1. product complex of the gas-phase protolysis Ti(N(CH3)2)3Cp + HI → Ti(N(CH3)2)3I + CpH, singlet: PBE0-D3(BJ)//ωB97X-D3(BJ) (remark: not checked against measurements) enthalpy minus the summed enthalpies of the isolated reactants, all at 298 K -73.0 kJ/mol
2. reactant complex of the gas-phase ligand exchange Pt(acac)2 + BCl3 → Pt(acac)Cl + BCl2OC(CH3)(CHC(CH3)(O)), singlet; acac: acetylacetonate: ωB97M-V//ωB97X-D3(BJ) (remark: not checked against measurements) enthalpy minus the summed enthalpies of the isolated reactants, all at 298 K -26.4 kJ/mol
3. pre-reaction complex of the gas-phase protolysis Nb(OH)3Cl2 + H2O → Nb(OH)4Cl + HCl, calculated as a singlet: PBE0-D3(BJ)//ωB97X-D3(BJ) (remark: not checked against measurements) enthalpy minus the summed enthalpies of the isolated reactants, all at 298 K -52.8 kJ/mol
4. intermediate in the gas-phase protonolysis reaction MoO(NH$_2$)$_3$Cl + NH$_3$ → MoO(NH$_2$)$_4$ + HCl, singlet, whose only reacting bonds are the old H-N and the new Mo-N, off the path: r2SCAN-D4//ωB97X-D3(BJ) (remark: not checked against measurements) enthalpy minus the summed enthalpies of the isolated reactants, all at 298 K 18.6 kJ/mol
5. the reactant complex of the gas-phase abstraction Al(CH3)2Cl + F → Al(CH2)(CH3)Cl + HF, doublet: ωB97M-V//ωB97X-D3(BJ) (remark: not checked against measurements) enthalpy minus the summed enthalpies of the isolated reactants, all at 298 K -337.3 kJ/mol
6. the reactant complex of the gas-phase ligand exchange Nb(CH3)2F3 + Al(CH3)3 → Nb(CH3)3F2 + Al(CH3)2F, singlet: PW6B95-D3(BJ)//ωB97X-D3(BJ) (remark: not checked against measurements) enthalpy minus the summed enthalpies of the isolated reactants, all at 298 K -40.0 kJ/mol
7. the reactant complex of the gas-phase abstraction Pt(acac)2 + O → Pt(CH3C(O)CHC(CH2)O)(acac) + OH, triplet; acac: acetylacetonate: PBE0-D3(BJ)//ωB97X-D3(BJ) (remark: not checked against measurements) enthalpy minus the summed enthalpies of the isolated reactants, all at 298 K -27.2 kJ/mol
8. the reactant complex of the gas-phase protolysis MoCp2Cl2 + HCOOH → Mo(HCOO)Cp2Cl + HCl, singlet: r2SCAN-D4//ωB97X-D3(BJ) (remark: not checked against measurements) enthalpy minus the summed enthalpies of the isolated reactants, all at 298 K -52.7 kJ/mol
9. an intermediate of the gas-phase ligand exchange TaH(CH3O)4 + BH3 → TaH2(CH3O)3 + BH2OCH3, singlet, with both the old and the new bonds: r2SCAN-D4//ωB97X-D3(BJ) (remark: not checked against measurements) enthalpy minus the summed enthalpies of the isolated reactants, all at 298 K -136.0 kJ/mol
10. the product complex of the gas-phase reaction MoO2Br2 + Si(NH2)3 → MoOBr2 + Si(O)(NH2)3, doublet; second reactant: a molecular model of a K centre, which is a threefold Si with an unpaired electron; surface modeled: silicon nitride: ωB97M-V//ωB97X-D3(BJ) (remark: not checked against measurements) enthalpy minus the summed enthalpies of the isolated reactants, all at 298 K -389.9 kJ/mol
11. oxidative-addition intermediate for RhCl(PF3)(g) + GeH4(g) → RhH(GeH3)Cl(PF3)(g), triplet PES, product bonds already made and reactant bonds still in place: PBE0-D3(BJ)//ωB97X-D3(BJ) (remark: not checked against measurements) enthalpy minus the summed enthalpies of the isolated reactants, all at 298 K -61.8 kJ/mol
12. the reactant complex of the gas-phase protolysis Al(CH3CH(CH3)O)(CH3)(OH) + H2O → Al(CH3CH(CH3)O)(OH)2 + CH4, singlet: PW6B95-D3(BJ)//ωB97X-D3(BJ) (remark: not checked against measurements) enthalpy minus the summed enthalpies of the isolated reactants, all at 298 K -71.0 kJ/mol
13. reactant complex (RC) for the ligand-exchange reaction MoO$_2$(CH$_3$)Br + Al(CH$_3$)$_3$ → MoO$_2$(CH$_3$)$_2$ + Al(CH$_3$)$_2$Br in the gas phase, singlet: ωB97M-V//ωB97X-D3(BJ) (remark: not checked against measurements) enthalpy minus the summed enthalpies of the isolated reactants, all at 298 K -84.6 kJ/mol
14. post-reactive complex for Al(CH$_3$)$_2$Cl + SnCl$_4$ → Al(CH$_3$)Cl$_2$ + Sn(CH$_3$)Cl$_3$ (ligand exchange, gas phase), singlet: ωB97M-V//ωB97X-D3(BJ) (remark: not checked against measurements) enthalpy minus the summed enthalpies of the isolated reactants, all at 298 K -149.9 kJ/mol
15. product complex of the gas-phase ligand exchange Ti(N(CH3)2)3Cp + AlCl3 → Ti(N(CH3)2)3Cl + AlCpCl2, singlet: r2SCAN-D4//ωB97X-D3(BJ) (remark: not checked against measurements) enthalpy minus the summed enthalpies of the isolated reactants, all at 298 K -59.5 kJ/mol
16. reactant complex of the gas-phase ligand exchange Pt(CH3)2(cod) + Al(N(CH3)2)3 → Pt(N(CH3)2)(CH3)(cod) + Al(N(CH3)2)2(CH3), singlet; cod: 1,5-cyclooctadiene: ωB97M-V//ωB97X-D3(BJ) (remark: not checked against measurements) enthalpy minus the summed enthalpies of the isolated reactants, all at 298 K -38.0 kJ/mol
17. intermediate of the gas-phase oxidative addition RhCp + PH3 → RhH(PH2)Cp, triplet, with both the old and the new bonds: PW6B95-D3(BJ)//ωB97X-D3(BJ) (remark: not checked against measurements) enthalpy minus the summed enthalpies of the isolated reactants, all at 298 K -111.6 kJ/mol
18. reactant complex (RC) for the ligand-exchange reaction WH$_3$Cl$_2$ + BH$_3$ → WH$_4$Cl + BH$_2$Cl in the gas phase, doublet: PW6B95-D3(BJ)//ωB97X-D3(BJ) (remark: not checked against measurements; a structure keeps a stray imaginary mode; strong spin-orbit coupling is left out) enthalpy minus the summed enthalpies of the isolated reactants, all at 298 K -158.1 kJ/mol
19. pre-reaction adduct of CoCl$_2$ and HN(CH$_3$)$_2$ on the gas-phase protolysis path yielding Co(N(CH$_3$)$_2$)Cl + HCl, quartet: ωB97M-V//ωB97X-D3(BJ) (remark: not checked against measurements) enthalpy minus the summed enthalpies of the isolated reactants, all at 298 K -132.3 kJ/mol
20. the product complex of the gas-phase abstraction PtF6 + SiCl3 → PtF5 + SiCl3F, doublet: ωB97M-V//ωB97X-D3(BJ) (remark: not checked against measurements; strong spin-orbit coupling is left out) enthalpy minus the summed enthalpies of the isolated reactants, all at 298 K -585.7 kJ/mol
21. an intermediate of the gas-phase ligand exchange CuI + BCl3 → CuCl + BCl2I, singlet, with both the old and the new bonds: PW6B95-D3(BJ)//ωB97X-D3(BJ) (remark: not checked against measurements) enthalpy minus the summed enthalpies of the isolated reactants, all at 298 K -25.0 kJ/mol
22. reactant complex of the gas-phase ligand exchange Cu(P(CH3)3)(acac) + Si2H6 → CuH(P(CH3)3) + CH3C(O)CHC(CH3)OSiH2SiH3, singlet; acac: acetylacetonate: r2SCAN-D4//ωB97X-D3(BJ) (remark: not checked against measurements) enthalpy minus the summed enthalpies of the isolated reactants, all at 298 K -25.8 kJ/mol
23. the reactant complex of the gas-phase protolysis Ga(CH3)F2 + HF → GaF3 + CH4, singlet: PW6B95-D3(BJ)//ωB97X-D3(BJ) (remark: not checked against measurements) enthalpy minus the summed enthalpies of the isolated reactants, all at 298 K -44.0 kJ/mol
24. initial complex formed between WO(CH$_3$O)F$_3$ and CH$_3$OH in the gas phase before protolytic cleavage to WO(CH$_3$O)$_2$F$_2$ and HF, singlet: ωB97M-V//ωB97X-D3(BJ) (remark: not checked against measurements) enthalpy minus the summed enthalpies of the isolated reactants, all at 298 K -82.2 kJ/mol
25. the product complex of the gas-phase reaction Hf(N(CH3)2)3Cp + SiH(NH2)3 → HfH(N(CH3)2)3 + Si(NH2)3(cyclo[CHCHCHCHCH]), singlet; second reactant: a molecular model of a hydride on nitride; surface modeled: silicon nitride: ωB97M-V//ωB97X-D3(BJ) (remark: not checked against measurements) enthalpy minus the summed enthalpies of the isolated reactants, all at 298 K 60.2 kJ/mol
26. the reactant complex of the gas-phase protolysis WCl5 + H2O2 → W(OOH)Cl4 + HCl, doublet: r2SCAN-D4//ωB97X-D3(BJ) (remark: not checked against measurements; strong spin-orbit coupling is left out) enthalpy minus the summed enthalpies of the isolated reactants, all at 298 K -65.2 kJ/mol
27. initial complex formed between In(CH$_3$)$_2$(OH) and H$_2$O in the gas phase before protolytic cleavage to In(CH$_3$)(OH)$_2$ and CH$_4$, singlet: PW6B95-D3(BJ)//ωB97X-D3(BJ) (remark: not checked against measurements) enthalpy minus the summed enthalpies of the isolated reactants, all at 298 K -55.0 kJ/mol
28. pre-reaction complex of the gas-phase protolysis RhCl(PF3)2 + H2O2 → Rh(OOH)(PF3)2 + HCl, calculated as a singlet: PBE0-D3(BJ)//ωB97X-D3(BJ) (remark: not checked against measurements) enthalpy minus the summed enthalpies of the isolated reactants, all at 298 K -97.3 kJ/mol
29. reactant-side complex on the gas-phase abstraction pathway from Nb(CH$_3$)$_3$Cl$_2$ + Cl to Nb(CH$_2$)(CH$_3$)$_2$Cl$_2$ + HCl, doublet: PW6B95-D3(BJ)//ωB97X-D3(BJ) (remark: not checked against measurements) enthalpy minus the summed enthalpies of the isolated reactants, all at 298 K -50.1 kJ/mol
30. intermediate of the gas-phase ligand exchange Al(C2H5)2(CH3) + Al(CH3)3 → Al(C2H5)(CH3)2 + Al(C2H5)(CH3)2, singlet, with both the old and the new bonds: r2SCAN-D4//ωB97X-D3(BJ) (remark: not checked against measurements) enthalpy minus the summed enthalpies of the isolated reactants, all at 298 K -98.2 kJ/mol
31. reactant complex (RC) for the ligand-exchange reaction RhCl(PF3)2 + SiH(CH3)3 → RhH(PF3)2 + SiCl(CH3)3 in the gas phase, calculated as a singlet: r2SCAN-D4//ωB97X-D3(BJ) (remark: not checked against measurements) enthalpy minus the summed enthalpies of the isolated reactants, all at 298 K -100.1 kJ/mol
32. reactant complex of the gas-phase ligand exchange TiCpCl3 + Zn(C2H5)2 → Ti(C2H5)CpCl2 + Zn(C2H5)Cl, singlet: PBE0-D3(BJ)//ωB97X-D3(BJ) (remark: not checked against measurements) enthalpy minus the summed enthalpies of the isolated reactants, all at 298 K -28.0 kJ/mol